Calculated properties

DFT (PBEsol) predicts that the band of the bend of OH bonded to Si (mixed with the Si-O stretch of OH bonded to Si; motion of the slab's own bonds; the higher in wavenumber of 2 such; one mode per cell) at the reacting site before the step O-H* + SiH2I2 → O-SiH2I* + HI on amorphous SiO2 surface model (OH coverage = 4.1 nm⁻²) (lateral cell size 1.5 nm²) (remark: not checked against measurements; one small patch, and a learned potential made the glass; less sure, as it couples to atoms that were held) has an infrared band strength per cell for out-of-plane polarisation of 76 km/mol.

r²SCAN+rVV10 predicts that the band of the bend of GeH bonded to two Si (the lower in wavenumber of 2 such; one mode per cell) at the reacting site after the step Cl* + H* → HCl(g) (with both atoms from the first of two neighbouring top atoms that aren't dimerised (SiH-Cl and GeH-H); each site atom also has an outer H) on Si(001)-(2×1) surface terminated with hydrogen except at the reaction site (lateral cell size 2.4 nm²) (remark: not checked against measurements; this method's intensities are noisy on Si and Ge, and weak ones by twofold or more; the product may have lower forms) has an infrared band strength per cell for out-of-plane polarisation of 0.0 km/mol.